Computed values

[PBEsol] Tm-substituted polar orthorhombic ZrO2 with Tm on 6.25% of cation sites and 1.56% of the O sites vacant to compensate it, stress-free boundary conditions, one quasirandom Zr30Tm2O63 simulation cell, whole-cell polarization switching that swaps polar and spacer layers (remark: not checked against measurements): polarization switching barrier = 33.0 meV per formula unit, energy offset of the reversed-polarization state from the starting state, without dopant migration = 15.2 meV per formula unit, Ps = ΔP/2 along the c axis = 48.7 μC/cm2
[PBEsol] wurtzite AlN co-doped with Mg (16.7% of cation sites) and Ge (16.7% of cation sites), zero pressure, single Al32Mg8Ge8N48 SQS realization, uniform (no nucleation or domain walls) switching through the layered hexagonal structure (remark: not checked against measurements): polarization switching barrier = 218.5 meV per formula unit, energy offset of the reversed-polarization state from the starting state, without dopant migration = -2.1 meV per formula unit, Ps = ΔP/2 along the c axis = 131.7 μC/cm2
[r²SCAN+rVV10] wurtzite GaN with Li on 4.17% of the cation sites and Ti on 8.33% of the cation sites, stress-free, one quasi-random Ga42Ti4Li2N48 cell, uniform polarization reversal through the layered hexagonal structure (remark: not checked against measurements): polarization switching barrier = 374.8 meV per formula unit, energy offset of the reversed-polarization state from the starting state, without dopant migration = -5.0 meV per formula unit, Ps = ΔP/2 along the c axis = 132.1 μC/cm2
[r2SCAN] wurtzite ZnO with Li on 4.17% of the cation sites and Sc on 4.17% of the cation sites, stress-free, one quasi-random Zn44Li2Sc2O48 cell, lowest unconstrained path found for polarization reversal in 48 formula units (remark: not checked against measurements): polarization switching barrier = 56.5 meV per formula unit
[HSE06 on r²SCAN+rVV10 geometries] polar Pca2₁ phase of ZrO2 with 12.5 cat.% Sc and 6.25 cat.% W, cell relaxed to zero stress, single Zr26Sc4W2O64 SQS, all units switched together via the tetragonal structure (remark: not checked against measurements): polarization switching barrier = 17.3 meV per formula unit
[PBEsol] polar orthorhombic (Pca21) HfO2 with Ti on 6.25% of the cation sites, (111) epitaxial film, -2% biaxial strain, alloy modeled by one Hf30Ti2O64 SQS, polarization reversal of 32 formula units along the lowest path found without constraints (remark: not checked against measurements): polarization switching barrier = 25.9 meV per formula unit
[r2SCAN] Mg-substituted polar orthorhombic Hf0.5Zr0.5O2 with Mg on 6.25% of cation sites and 3.12% of the O sites vacant to compensate it, (111) epitaxial film, 0% biaxial strain, alloy modeled by one Hf15Zr15Mg2O62 SQS, polarization reversal of 32 formula units along the lowest path found without constraints (remark: not checked against measurements): polarization switching barrier = 26.6 meV per formula unit
[LDA] wurtzite AlN co-doped with Mg (16.7% of cation sites) and Ti (16.7% of cation sites), (0001) layer under equibiaxial strain of +2%, one Al32Mg8Ti8N48 special quasi-random cell, domain-wall-free polarity inversion through the h-BN-like layered structure (remark: not checked against measurements): polarization switching barrier = 86.1 meV per formula unit, energy offset of the reversed-polarization state from the starting state, without dopant migration = -2.4 meV per formula unit, Ps = ΔP/2 along the c axis = 111.0 μC/cm2
[HSE06 on r²SCAN+rVV10 geometries] polar Pca2₁ phase of Hf0.5Zr0.5O2 with 6.25 cat.% La and 6.25 cat.% P, stress-free boundary conditions, one quasirandom Hf14Zr14La2P2O64 simulation cell, whole-cell polarization switching that swaps polar and spacer layers (remark: not checked against measurements; the polar phase is strongly distorted; a more distorted form of the stress-free polar phase is lower): polarization switching barrier = 34.3 meV per formula unit
[r2SCAN] La-substituted polar orthorhombic HfO2 with La on 6.25% of cation sites and 1.56% of the O sites vacant to compensate it, ε = -2% (biaxial), (111) film, Hf30La2O63 SQS supercell, uniform P reversal along the tetragonal-mediated path (remark: not checked against measurements): polarization switching barrier = 69.8 meV per formula unit, energy offset of the reversed-polarization state from the starting state, without dopant migration = 54.9 meV per formula unit, Ps = ΔP/2 along the c axis = 46.9 μC/cm2
[HSE06 on r²SCAN+rVV10 geometries] Ba-substituted polar orthorhombic Hf0.5Zr0.5O2 with Ba on 3.12% of cation sites and 1.56% of the O sites vacant to compensate it, (001) epitaxial film, 0% biaxial strain, alloy modeled by one Zr16Hf15BaO63 SQS, polarization reversal of 32 formula units along the lowest path found without constraints (remark: not checked against measurements; the path passes a structure below both polar states): polarization switching barrier = 25.7 meV per formula unit
[LDA] wurtzite GaN with In on 16.7% of the cation sites, (0001) film at -3% biaxial strain, one quasi-random Ga40In8N48 cell, uniform polarization reversal through the layered hexagonal structure (remark: not checked against measurements): polarization switching barrier = 666.6 meV per formula unit, energy offset of the reversed-polarization state from the starting state, without dopant migration = 0.2 meV per formula unit, Ps = ΔP/2 along the c axis = 144.8 μC/cm2
[HSE06 on r²SCAN+rVV10 geometries] wurtzite Al0.75Sc0.25N co-doped with Mg (2.08% of cation sites) and Zr (2.08% of cation sites), zero pressure, single Al34Sc12ZrMgN48 SQS realization, uniform (no nucleation or domain walls) switching through the layered hexagonal structure (remark: not checked against measurements): polarization switching barrier = 105.7 meV per formula unit
[r2SCAN] wurtzite AlN co-doped with Ca (16.7% of cation sites) and Ge (16.7% of cation sites), unstressed, one Al32Ca8Ge8N48 SQS, +P to −P along the lowest unconstrained path located, 48 f.u. switched (remark: not checked against measurements): polarization switching barrier = 57.3 meV per formula unit
[PBEsol] HfO2 in the polar orthorhombic Pca2_1 structure with Al replacing 3.12% and Y replacing 3.12% of the cations, charge-balanced by vacancies on 1.56% of the O sites, stress-free boundary conditions, one quasirandom Hf30AlYO63 simulation cell, whole-cell polarization switching that swaps polar and spacer layers (remark: not checked against measurements; another path to the same state is lower): polarization switching barrier = 81.5 meV per formula unit
[r2SCAN] Sc-substituted polar orthorhombic Hf0.5Zr0.5O2 with Sc on 12.5% of cation sites and 3.12% of the O sites vacant to compensate it, ε = 0% (biaxial), (001) film, Hf14Zr14Sc4O62 SQS supercell, uniform P reversal along the tetragonal-mediated path (remark: not checked against measurements): polarization switching barrier = 28.3 meV per formula unit, energy offset of the reversed-polarization state from the starting state, without dopant migration = 7.6 meV per formula unit, Ps = ΔP/2 along the c axis = 41.0 μC/cm2
[PBEsol] Ca-substituted polar orthorhombic HfO2 with Ca on 6.25% of cation sites and 3.12% of the O sites vacant to compensate it, (111) film with εxx = εyy = 0% in the film plane, one Hf30Ca2O62 SQS supercell, homogeneous reversal via space group Pbcm, O atoms traversing the cation planes (remark: not checked against measurements): polarization switching barrier = 156.1 meV per formula unit, energy offset of the reversed-polarization state from the starting state, without dopant migration = 0.0 meV per formula unit, Ps = ΔP/2 along the c axis = 64.5 μC/cm2
[r²SCAN+rVV10] wurtzite GaN co-doped with Be (4.17% of cation sites) and Hf (4.17% of cation sites), zero pressure, single Ga44Be2Hf2N48 SQS realization, uniform (no nucleation or domain walls) switching through the layered hexagonal structure (remark: not checked against measurements): polarization switching barrier = 431.5 meV per formula unit, energy offset of the reversed-polarization state from the starting state, without dopant migration = -1.2 meV per formula unit, Ps = ΔP/2 along the c axis = 133.1 μC/cm2
[PBEsol] Gd-substituted polar orthorhombic HfO2 with Gd on 6.25% of cation sites and 1.56% of the O sites vacant to compensate it, ε = -3% (biaxial), (111) film, Hf30Gd2O63 SQS supercell, uniform P reversal along the tetragonal-mediated path (remark: not checked against measurements): polarization switching barrier = 41.4 meV per formula unit, energy offset of the reversed-polarization state from the starting state, without dopant migration = 26.0 meV per formula unit, Ps = ΔP/2 along the c axis = 52.4 μC/cm2
[r2SCAN] Nd-substituted polar orthorhombic ZrO2 with Nd on 6.25% of cation sites and 1.56% of the O sites vacant to compensate it, Zr30Nd2O63 SQS (one configuration), (111) film strained biaxially by -2%, collective polarization reversal with role reversal of polar and spacer layers (remark: not checked against measurements): polarization switching barrier = 33.9 meV per formula unit, energy offset of the reversed-polarization state from the starting state, without dopant migration = 26.9 meV per formula unit, Ps = ΔP/2 along the c axis = 45.9 μC/cm2
[r²SCAN+rVV10] polar orthorhombic (Pca21) ZrO2 with La on 6.25% of the cation sites and compensating vacancies on 1.56% of the O sites, (001) film at -1% biaxial strain, one quasi-random Zr30La2O63 cell, uniform polarization reversal with oxygen crossing the cation planes, through Pbcm (remark: not checked against measurements): polarization switching barrier = 122.0 meV per formula unit, energy offset of the reversed-polarization state from the starting state, without dopant migration = 4.8 meV per formula unit, Ps = ΔP/2 along the c axis = 64.5 μC/cm2
[LDA] polar orthorhombic (Pca21) Hf0.5Zr0.5O2 with Sn on 6.25% of the cation sites, Hf15Zr15Sn2O64 SQS (one configuration), (001) film strained biaxially by 0%, collective polarization reversal with role reversal of polar and spacer layers (remark: not checked against measurements): polarization switching barrier = 56.4 meV per formula unit, energy offset of the reversed-polarization state from the starting state, without dopant migration = 0.1 meV per formula unit, Ps = ΔP/2 along the c axis = 55.3 μC/cm2
[LDA] wurtzite AlN with Zn on 16.7% of the cation sites and Si on 16.7% of the cation sites, (0001) film at 0% biaxial strain, one quasi-random Al32Zn8Si8N48 cell, uniform polarization reversal through the layered hexagonal structure (remark: not checked against measurements): polarization switching barrier = 483.9 meV per formula unit, energy offset of the reversed-polarization state from the starting state, without dopant migration = 0.1 meV per formula unit, Ps = ΔP/2 along the c axis = 139.8 μC/cm2
[HSE06 on r²SCAN+rVV10 geometries] wurtzite ZnO co-doped with Na (16.7% of cation sites) and B (16.7% of cation sites), zero pressure, single Zn32Na8B8O48 SQS realization, uniform (no nucleation or domain walls) switching through the layered hexagonal structure (remark: not checked against measurements): polarization switching barrier = 157.2 meV per formula unit
[r²SCAN+rVV10] polar Pca2₁ phase of Hf0.5Zr0.5O2 with 6.25 cat.% Ba and 12.5 cat.% Ta, unstressed, one Hf13Zr13Ta4Ba2O64 SQS, +P to −P along the lowest unconstrained path located, 32 f.u. switched (remark: not checked against measurements; the saddle is unconfirmed): polarization switching barrier = 17.4 meV per formula unit
[r2SCAN] wurtzite Zn0.67Mg0.33O with cerium substituted on 2.08% of cation sites and a compensating cation-vacancy concentration of 2.08% of cation sites, zero pressure, single Zn30Mg16CeO48 SQS realization, uniform (no nucleation or domain walls) switching through the layered hexagonal structure (remark: not checked against measurements; probably an upper bound): polarization switching barrier = 62.7 meV per formula unit
[PBEsol] polar Pca2₁ phase of HfO2 with 6.25 cat.% Sr and 6.25 cat.% W, zero stress, one Hf28Sr2W2O64 SQS supercell, coherent switching, oxygen moving across the cation planes, Pbcm pathway (remark: not checked against measurements): polarization switching barrier = 143.5 meV per formula unit, energy offset of the reversed-polarization state from the starting state, without dopant migration = 0.7 meV per formula unit, Ps = ΔP/2 along the c axis = 68.5 μC/cm2
[r2SCAN] polar orthorhombic (Pca21) ZrO2 with N on 3.12% of the anion sites and Cl on 3.12% of the anion sites, Pbcm-mediated uniform switching, O displaced through the metal planes, Zr32O60N2Cl2 supercell, no external stress (remark: not checked against measurements): polarization switching barrier = 119.5 meV per formula unit, energy offset of the reversed-polarization state from the starting state, without dopant migration = 5.7 meV per formula unit, Ps = ΔP/2 along the c axis = 63.9 μC/cm2
[PBEsol] polar orthorhombic (Pca21) HfO2 with Y on 6.25% of the cation sites and H on 3.12% of the anion sites, stress-free, one quasi-random Hf30Y2O62H2 cell, uniform polarization reversal through the tetragonal structure (remark: not checked against measurements): polarization switching barrier = 72.7 meV per formula unit, energy offset of the reversed-polarization state from the starting state, without dopant migration = 17.8 meV per formula unit, Ps = ΔP/2 along the c axis = 50.3 μC/cm2
[PBEsol] wurtzite Al0.67Sc0.33N with Ca on 8.33% of the cation sites and Si on 8.33% of the cation sites, stress-free, one quasi-random Al24Sc16Si4Ca4N48 cell, lowest unconstrained path found for polarization reversal in 48 formula units (remark: not checked against measurements): polarization switching barrier = 55.9 meV per formula unit
[LDA] Gd-doped wurtzite GaN with Gd on 33.3% of cation sites, (0001) layer under equibiaxial strain of +2%, one Ga32Gd16N48 special quasi-random cell, domain-wall-free polarity inversion through the h-BN-like layered structure (remark: not checked against measurements): polarization switching barrier = 272.1 meV per formula unit, energy offset of the reversed-polarization state from the starting state, without dopant migration = -0.2 meV per formula unit
[LDA] Be-doped wurtzite ZnO with Be on 25% of cation sites, (0001) layer under equibiaxial strain of +2%, one Zn36Be12O48 special quasi-random cell, domain-wall-free polarity inversion through the h-BN-like layered structure (remark: not checked against measurements): polarization switching barrier = 198.2 meV per formula unit, energy offset of the reversed-polarization state from the starting state, without dopant migration = -2.4 meV per formula unit, Ps = ΔP/2 along the c axis = 87.2 μC/cm2